First-principles data

| Formula | Space group | Case | Method | Remark | Result |
|---|---|---|---|---|---|
| monoclinic HfO<sub>2</sub>(001) ALD starting surface with 7.6 bridging hydroxyls (OH) per nm² | - | reaction O-H* + TaCl5 → O-TaCl4* + HCl (first ligand exchange), 1.06 nm² cell | r2SCAN+rVV10 | - | zero-point correction to E<sub>a</sub> from the adsorbed state -0.13 eV; ZPE correction to the transition state energy, referenced to the separated reactants -0.10 eV; ZPE correction to the adsorption energy of the unreacted adsorbed state 0.03 eV |
| oxygen vacancy near the a-HfO<sub>2</sub>/a-InGaZn<sub>4</sub>O<sub>7</sub> interface | - | 2.0 Å into the amorphous InGaZn4O7 from interface 2, at a site bonded to 1 Ga + 1 In + 2 Zn | TASK | one site in one model; the defect moves or rebonds away from this site; includes a wider rearrangement of the stack; not converged with the cell's size; a lower structure may be missing; the same calculation in HSE06 missed its lab check | effective correlation energy U for defect charge q = +1 -1.79 eV |
| GaAs (gallium arsenide) | No. 216 | Bi_As at the (110) APB, after sliding sideways from the ideal structure, charge 0 | r2SCAN (VASP) | not checked against measurements; the reference site may not be converged | E<sub>seg</sub> at the site nearest the fault plane, negative for binding -0.289 eV |
| an isolated pair of neutral Ag and Hf atoms | - | lowest electronic state found, relative to the separate atoms | scalar-relativistic PBE0 | not checked against measurements; lacks spin-orbit coupling, which matters here | interatomic potential at 1.1 Å 148.5 eV; interatomic potential at 1.2 Å 94.34 eV; interatomic potential at 1.3 Å 60.41 eV; interatomic potential at 1.4 Å 38.72 eV; interatomic potential at 1.5 Å 24.85 eV; interatomic potential at 1.6 Å 15.94 eV |
| gas-phase dissociative ionization e⁻ + Ge(OH)(dmamp) → Ge(dmamp) + OH⁺ + 2 e⁻ | - | dmamp: 1-dimethylamino-2-methyl-2-propoxo | r2SCAN-D4//ωB97X-D3(BJ) | not checked against measurements | 0 K thermochemical threshold energy 17.32 eV |
| the gas-phase protolysis TaF5 + HI → TaF4I + HF | - | - | transition-state theory with Eckart tunneling on ωB97M-V//ωB97X-D3(BJ) | this method missed its lab check on rates | common logarithm of the high-pressure limiting rate coefficient in cm³ molecule⁻¹ s⁻¹ at 100 °C -18.8; common logarithm of the high-pressure limiting rate coefficient in cm³ molecule⁻¹ s⁻¹ at 200 °C -17.6; common logarithm of the high-pressure limiting rate coefficient in cm³ molecule⁻¹ s⁻¹ at 300 °C -16.7; common logarithm of the high-pressure limiting rate coefficient in cm³ molecule⁻¹ s⁻¹ at 400 °C -16.1 |
| trigonal yttrium oxyfluoride | - | substitutional Mo impurity at the Y site, in the growth that favours it most, with chemical potentials relative to the elements of -0.47 eV for Mo and -5.5 eV for Y | r2SCAN with HSE06 band edges | not checked against measurements | formation energy in the +3 charge state with the Fermi level at the valence band maximum -6.60 eV; formation energy in the +2 charge state with the Fermi level at the valence band maximum -4.56 eV; formation energy in the +1 charge state with the Fermi level at the valence band maximum -1.88 eV; formation energy in the 0 charge state with the Fermi level at the valence band maximum 2.57 eV; formation energy in the -1 charge state with the Fermi level at the valence band maximum 7.50 eV; formation energy in the -2 charge state with the Fermi level at the valence band maximum 12.91 eV |
| Zn(C<sub>2</sub>H<sub>5</sub>)(acac) on Ru(0001) | - | acac: acetylacetonate | r2SCAN+rVV10//rev-vdW-DF2 | the same calculation in rev-vdW-DF2 missed its lab check | adsorption energy, with more negative values meaning stronger binding -3.25 eV; E<sub>f</sub> (vs. Zn(s), CH<sub>4</sub>(g), H<sub>2</sub>O(g), H<sub>2</sub>(g)) 4.63 eV |